First-principles data

crystal	symmetry	case	functional	remark	result
GeH2I + H channel of gas-phase GeH3I dissociation	-	-	CCSD(T)//ωB97X-D3(BJ)	not checked against measurements	0 K bond dissociation energy 3.47 eV
disilicon dinitride oxide	#36	vacancy–C defect pair (V_N–C_N), charge +3, spin 1/2, about C1 symmetry, nucleus: C with 3 Si at 1.75 to 1.85 Å, part of the defect and with the most spin	r²SCAN on HSE06 geometries	-	∫(ρ↑ − ρ↓) dV over the atom's Voronoi cell 0.793 electrons
the third intermediate in the aqueous cleavage of the Si-O bond of Si(OH)F2-OSiH3 (a cluster model of SiO2) by HF2⁻ with NH4⁺	-	3 further explicit waters, etchant at 1 mol/L, its parts already together, associative path; at this point: adduct	B3LYP-D4/C-PCM	-	Si-O bond distance (bond to the leaving group) 1.796 Å
NiAl	Pm-3m	Ag migration by the vacancy mechanism, on Al's site, paired with a vacancy of Al	RPBE on r²SCAN geometries	not checked against measurements	solute–vacancy binding enthalpy at 0 K (positive when the pair is bound) 0.25 eV
α-cristobalite SiO2(101) with 4.9 single silanols per nm²	-	reaction O-HfCl(OH)2* + H2O → O-Hf(OH)3* + HCl (co-reactant's ligand exchange; following O-H* + HfCl4 → O-HfCl3* + HCl and then O-HfCl3* + H2O → O-HfCl2(OH)* + HCl and then O-HfCl2(OH)* + H2O → O-HfCl(OH)2* + HCl; the grafted Hf is bonded to one O and one OH of the surface), 1.63 nm² cell	r²SCAN+rVV10	this method missed its lab check on barriers; the saddle may be that of another motion	forward reaction barrier from the adsorbed state 0.89 eV; energy of the transition state above the separated reactants 0.07 eV; ΔE‡_rev (adsorbed products) 0.09 eV; ΔE‡_overall, largest rise from any state to a subsequent one, desorption step included 1.21 eV
[Fe(H3SiO4)(H2O)5]²⁺ complex in water	-	octahedral, sextet, ligand bound by 1 O, protonated at O ×3; ligand, in any protonation state: silicate	ωB97M-V/SMD//B3LYP-D4 with no outer waters	-	Fe–O(ligand) Wiberg bond index 0.60; smallest WBI between Fe and a coordinated water molecule 0.20; maximum Fe–OH₂ Wiberg bond index 0.23
gas-phase reaction AlH2(OiPr) → AlH2 + OiPr	-	-	a collision-limit estimate on PBE0-D3(BJ)	not checked against measurements	log₁₀ of the upper-bound high-pressure-limit rate coefficient in s⁻¹ at 200 °C -32.4; log₁₀ of the upper-bound high-pressure-limit rate coefficient in s⁻¹ at 300 °C -23.5; log₁₀ of the upper-bound high-pressure-limit rate coefficient in s⁻¹ at 400 °C -17.2
H⁻ production by DEA to gas-phase AlHBr with AlBr as the neutral fragment	-	-	B2GP-PLYP-D3(BJ)//ωB97X-D3(BJ)	not checked against measurements	thermochemical onset at 0 K 0.97 eV
surface reaction CH2N(ads) → CH2(ads) + N(ads) on TiN(100) with mixed N/Ti termination	-	-	optB88-vdW//rev-vdW-DF2	the same calculation in rev-vdW-DF2 missed its lab check; a much lower path may exist	forward activation barrier from the adsorbed reactant 2.75 eV
the gas-phase dissociative ionization e⁻ + Zr(SiH3)(OMe)3 → Zr(SiH3)(OMe)2⁺ + OCH3 + 2 e⁻	-	-	r²SCAN-D4//ωB97X-D3(BJ)	not checked against measurements	thermochemical onset at 0 K 10.98 eV
one NH3 molecule on free-standing monolayer h-BN with a triangular nine-atom hole (six B and three N) whose 9 rim atoms each carry one H	-	-	HSE06-D3(BJ) on r²SCAN+rVV10 geometries	r2SCAN+rVV10 missed its lab check on the few such cases measured; partly strain, at r2SCAN+rVV10's lattice constant; only a gas that has settled in a well meets a barrier	permeation TS energy (gas-phase reference) -0.184 eV
reaction CH3CH* + O* → CH3C* + OH* on the Co(0001) surface	-	-	optB88-vdW//rev-vdW-DF2	not checked against measurements	ΔE_rxn (species adsorbed separately) -0.30 eV
one hafnium atom on a suspended hexagonal BN single layer with one nitrogen monovacancy	-	-	rev-vdW-DF2 on r²SCAN+rVV10 geometries	the same calculation in r2SCAN+rVV10 missed its lab check; the highest hop lies on one face, not in the crossing	energy at the penetration transition state, referenced to the free atom -1.86 eV; energy relative to an adatom on the pristine sheet at the transition state for passing through -1.09 eV
the gas-phase dissociation ZrCl3(dmp) → ZrCl3 + dmp	-	dmp: 3-dimethylaminopropyl	ωB97M-V//ωB97X-D3(BJ)	not checked against measurements	0 K bond dissociation energy 3.77 eV
HfSiO4	I41/amd	Mo on Hf's site	HSE06 hybrid DFT	-	E_ZPL (electron capture, initial charge +1) 4.25 eV; E_rel (e⁻ capture at q = +1) 1.55 eV; average phonon energy for electron capture in charge state +1 64 meV; Huang–Rhys factor (lower bound) for electron capture in the +1 charge state 24.2; classical energy barrier to non-radiative electron capture by the defect in charge state +1 1.18 eV; peak emission energy Eem for electron capture at charge +1 (if radiative) 2.70 eV
orthorhombic (Pca2_1) ZrO2(111) ferroelectric capacitor with Ti(0001) electrodes at zero bias	-	6 cation planes thick, hcp Ti strained to fit the film, single domain, polarization counted from cubic fluorite, planes counted from the interface that the polarization points away from	r²SCAN+rVV10	not checked against measurements; the electrode is strained by up to 7.4%; an electrode reconstructed; an interface reacted	avg. cation Bader charge, cation plane no. 1 2.40 e; avg. cation Bader charge, cation plane no. 2 2.67 e; avg. cation Bader charge, cation plane no. 3 2.68 e; avg. cation Bader charge, cation plane no. 4 2.68 e; avg. cation Bader charge, cation plane no. 5 2.67 e; avg. cation Bader charge, cation plane no. 6 2.05 e
*MoOF → *MoF + *O on Mo(110) predosed with nitrogen to 7.1 atoms nm⁻²	-	1.12 nm² cell	rev-vdW-DF2	this method missed its lab check on clean surfaces' barriers; the layer rearranges into a higher form than its reference, and a lower one may exist; the barrier may be too high, as the path starts above the reactants' lowest state; the saddle has no imaginary mode on a rigid slab	forward activation barrier from the adsorbed reactant 0.35 eV; ETS − E(separately adsorbed products) 0.98 eV
a-Si3N4 with 4.3 NH2 sites and 4.3 NH sites per nm² of surface	-	C atom (in C7H6O; bonded to 3 C) of reacted benzaldehyde (inserted into a surface Si-N bond), coverage 0.86 per nm²	HSE06 ΔSCF on r²SCAN+rVV10 geometries	its lab check passed, but had no case like this; one small patch, and a learned potential made the glass; the surface is metastable, as it has a lower form; other products may be lower	C 1s XPS peak position on a binding-energy scale zeroed at the adsorbate-free surface's vacuum level and calibrated with one measured line 289.63 eV
bulk InAs (F-43m) in which 3.7% of the indium sites are occupied by cadmium (impurity density 6.6×10²⁰ cm⁻³)	-	periodic array of neutral dopants, at the undoped r2SCAN+rVV10 lattice, no spin-orbit coupling	TASK on r²SCAN geometries	not checked against measurements	Fermi energy below the valence band edge for jellium doping of the pure host to the same hole density 0.209 eV
an O dangling bond (backed by one Si) near the interface of SiO2 on the polar faces of 4H-SiC	-	3.3 Å into the amorphous SiO2 from interface 1, the Si face, (0001), of 4H-SiC against SiO2	HSE06 hybrid DFT	one site in one model	total spin moment in charge state -1 0.00 Bohr magnetons; minimum bond length at the O atom (O–Si bond), charge state -1 1.528 Å; IAO charge of the O atom, charge state -1 -1.03 e
monoclinic hafnia	#14	H–F defect pair (H_i–F_i), net spin 0 μB at charge 0 and 1 μB at charge -1	HISS	one charge is never the lowest (negative U); from an extrapolated curve; such barriers missed their lab check, and real ones can be far lower	classical activation energy for electron capture at charge 0, from the CC diagram 0.15 eV; Marcus barrier height for electron trapping at the defect with charge 0 0.16 eV
amorphous Ga-Zn oxide (Ga:Zn = 1:1)	-	O atom (bonded to 3 Ga; 3.78 Å from the defect) at an O vacancy holding one H (charge -1; as H on metal; the missing O was bonded to 2 Ga and 1 Zn; nearest metals Ga at 1.9 Å, Zn at 1.9 Å, Ga at 2.4 Å, Zn at 3.2 Å and Ga at 3.3 Å)	LAK on r²SCAN geometries	such values missed their lab check; a learned potential made the glass; metals trap two of the electrons, and in HSE06 such forms are almost never as stable as charge +1	¹⁷O QCC (C_Q) 5.69 MHz
CoH(PF3)4 adspecies on the Si termination of CoSi2(111)	-	-	rev-vdW-DF2	-	ΔZPE_ads 0 eV; net adsorbate charge (Bader partitioning of the electron density) -0.14 e; adsorption-induced work function change at a coverage of one adsorbate per 1.49 nm² -0.02 eV; highest harmonic vibrational frequency of the adsorbate 1841 1/cm
gaseous InMe(hfac)⁻	-	singlet, anion of: (hexafluoroacetylacetonato)(methyl)indium	ωB97X-D3(BJ)	-	indium–carbon distance (centre to ligand) 2.258 Å; indium–oxygen distance (centre to ligand) 2.541 Å; C–In–O angle 85 degrees; O–In–O angle 72 degrees